When the wurtzite BP (112̄0) surface (d_slab = 4.7 Å) is calculated with DFT (LDA), the electron affinity χ is 5.82 eV.